Calculated properties

AgB$_3$O$_5$ (Pna2$_1$), temperature: 600 K
functional: r2SCAN
lattice thermal conductivity along the a axis: 1.9 W/(m·K)
κ$_{lat}$ (b axis): 1.8 W/(m·K)
lattice thermal conductivity along [001]: 2.0 W/(m·K)

Ba$_2$WMoO$_8$ (I$\bar{4}$), temperature: 600 K
functional: r2SCAN
lattice component of thermal conductivity (κ$_l$): 1.3 W/(m·K)
lattice thermal conductivity without isotope scattering: 1.3 W/(m·K)
phonon thermal conductivity κ$_{ph}$ in grains of size 100 nm: 1.1 W/(m·K)
thermal diffusivity α (lattice only): 0.57 mm²/s
constant-volume volumetric heat capacity ρc_v: 2.26 MJ/(m³ K)
anharmonic phonon linewidth as a percentage of phonon frequency (weighted by heat capacity): 5.2

LaBiS$_3$ (P2$_1$/m), temperature: 300 K
functional: r²SCAN+rVV10
lattice component of thermal conductivity (κ$_l$): 2.0 W/(m·K)
lattice thermal conductivity without isotope scattering: 2.0 W/(m·K)
phonon thermal conductivity κ$_{ph}$ in grains of size 100 nm: 1.5 W/(m·K)
thermal diffusivity α (lattice only): 1.3 mm²/s
constant-volume volumetric heat capacity ρc_v: 1.51 MJ/(m³ K)
anharmonic phonon linewidth as a percentage of phonon frequency (weighted by heat capacity): 3.5

SrZr4N6 (Cmcm), at 600 K
functional: r2SCAN
lattice component of thermal conductivity (κ$_l$): 5.5 W/(m·K)
lattice thermal conductivity without isotope scattering: 5.5 W/(m·K)
phonon thermal conductivity κ$_{ph}$ in grains of size 100 nm: 4.4 W/(m·K)
thermal diffusivity α (lattice only): 1.9 mm²/s
constant-volume volumetric heat capacity ρc_v: 2.87 MJ/(m³ K)
anharmonic phonon linewidth as a percentage of phonon frequency (weighted by heat capacity): 3.5

LaPN$_2$ (C2/c), temperature: 300 K
functional: r2SCAN
lattice component of thermal conductivity (κ$_l$): 4.9 W/(m·K)
lattice thermal conductivity without isotope scattering: 4.9 W/(m·K)
phonon thermal conductivity κ$_{ph}$ in grains of size 100 nm: 3.4 W/(m·K)
thermal diffusivity α (lattice only): 2.7 mm²/s
constant-volume volumetric heat capacity ρc_v: 1.83 MJ/(m³ K)
anharmonic phonon linewidth as a percentage of phonon frequency (weighted by heat capacity): 2.4

Sr$_3$Ta$_2$O$_8$ (C2/c), temperature: 600 K
functional: r2SCAN
lattice component of thermal conductivity (κ$_l$): 2.2 W/(m·K)
lattice thermal conductivity without isotope scattering: 2.2 W/(m·K)
phonon thermal conductivity κ$_{ph}$ in grains of size 100 nm: 1.8 W/(m·K)
thermal diffusivity α (lattice only): 0.89 mm²/s
constant-volume volumetric heat capacity ρc_v: 2.53 MJ/(m³ K)
anharmonic phonon linewidth as a percentage of phonon frequency (weighted by heat capacity): 5.3

alpha-gallium nitride, temperature: 600 K
functional: r2SCAN
lattice component of thermal conductivity (κ$_l$): 100 W/(m·K)
lattice thermal conductivity without isotope scattering: 120 W/(m·K)
phonon thermal conductivity κ$_{ph}$ in grains of size 100 nm: 42 W/(m·K)
thermal diffusivity α (lattice only): 31 mm²/s
constant-volume volumetric heat capacity ρc_v: 3.29 MJ/(m³ K)
anharmonic phonon linewidth as a percentage of phonon frequency (weighted by heat capacity): 0.44

NiCoF$_4$ (Cmmm), temperature: 300 K
functional: r²SCAN+U
lattice component of thermal conductivity (κ$_l$): 13 W/(m·K)
lattice thermal conductivity without isotope scattering: 13 W/(m·K)
phonon thermal conductivity κ$_{ph}$ in grains of size 100 nm: 9.6 W/(m·K)
thermal diffusivity α (lattice only): 4.2 mm²/s
constant-volume volumetric heat capacity ρc_v: 3.07 MJ/(m³ K)
anharmonic phonon linewidth as a percentage of phonon frequency (weighted by heat capacity): 1.8

BaSr$_3$Sn$_2$ (Pmc2$_1$), temperature: 300 K
functional: r2SCAN
lattice component of thermal conductivity (κ$_l$): 0.84 W/(m·K)
lattice thermal conductivity without isotope scattering: 0.85 W/(m·K)
phonon thermal conductivity κ$_{ph}$ in grains of size 100 nm: 0.69 W/(m·K)
thermal diffusivity α (lattice only): 0.82 mm²/s
constant-volume volumetric heat capacity ρc_v: 1.02 MJ/(m³ K)
anharmonic phonon linewidth as a percentage of phonon frequency (weighted by heat capacity): 2.0

Rb3Sc2Cl9 (R-3c), at 300 K
functional: r²SCAN+rVV10
lattice component of thermal conductivity (κ$_l$): 0.51 W/(m·K)
lattice thermal conductivity without isotope scattering: 0.51 W/(m·K)
phonon thermal conductivity κ$_{ph}$ in grains of size 100 nm: 0.48 W/(m·K)
thermal diffusivity α (lattice only): 0.35 mm²/s
constant-volume volumetric heat capacity ρc_v: 1.44 MJ/(m³ K)
anharmonic phonon linewidth as a percentage of phonon frequency (weighted by heat capacity): 7.4

gadolinium oxyorthosilicate (Gd$_2$SiO$_5$) (P2$_1$/c), temperature: 300 K
functional: r2SCAN
lattice thermal conductivity along the a axis: 1.8 W/(m·K)
κ$_{lat}$ (b axis): 1.7 W/(m·K)
lattice thermal conductivity along [001]: 1.9 W/(m·K)
experiment: thermal conductivity = 4.5 W/(m K) (monoclinic, single crystal, 303 K, undoped)

BaZn$_3$(BO$_3$)$_2$F$_2$ (P$\bar{3}$), temperature: 300 K
functional: r2SCAN
lattice thermal conductivity along the a axis: 2.4 W/(m·K)
κ$_{lat}$ (b axis): 2.4 W/(m·K)
lattice thermal conductivity along [001]: 1.7 W/(m·K)

AlWO4 (Cmmm), at 300 K
functional: r²SCAN+U
lattice component of thermal conductivity (κ$_l$): 21 W/(m·K)
lattice thermal conductivity without isotope scattering: 21 W/(m·K)
phonon thermal conductivity κ$_{ph}$ in grains of size 100 nm: 12 W/(m·K)
thermal diffusivity α (lattice only): 7.3 mm²/s
constant-volume volumetric heat capacity ρc_v: 2.88 MJ/(m³ K)
anharmonic phonon linewidth as a percentage of phonon frequency (weighted by heat capacity): 2.6

Al$_3$BC$_3$ (P6$_3$cm), temperature: 600 K
functional: r2SCAN
lattice thermal conductivity along the a axis: 26 W/(m·K)
κ$_{lat}$ (b axis): 26 W/(m·K)
lattice thermal conductivity along [001]: 6.8 W/(m·K)

europium thioaluminate (EuAl$_2$S$_4$) (Cccm), temperature: 300 K
functional: r2SCAN
lattice component of thermal conductivity (κ$_l$): 4.1 W/(m·K)
lattice thermal conductivity without isotope scattering: 4.1 W/(m·K)
phonon thermal conductivity κ$_{ph}$ in grains of size 100 nm: 3.0 W/(m·K)
thermal diffusivity α (lattice only): 2.6 mm²/s
constant-volume volumetric heat capacity ρc_v: 1.55 MJ/(m³ K)
anharmonic phonon linewidth as a percentage of phonon frequency (weighted by heat capacity): 1.7

LaRhIrO$_6$ (P$\bar{3}$1c), temperature: 600 K
functional: r2SCAN
lattice component of thermal conductivity (κ$_l$): 2.6 W/(m·K)
lattice thermal conductivity without isotope scattering: 2.6 W/(m·K)
phonon thermal conductivity κ$_{ph}$ in grains of size 100 nm: 2.3 W/(m·K)
thermal diffusivity α (lattice only): 0.91 mm²/s
constant-volume volumetric heat capacity ρc_v: 2.85 MJ/(m³ K)
anharmonic phonon linewidth as a percentage of phonon frequency (weighted by heat capacity): 2.7